We ran PBEsol on TaNb3Co8Ga4 (Pm-3m) and found that its formation energy referenced to the Fm-3m phases of TaCo2Ga and NbCo2Ga is -0.316 meV per atom.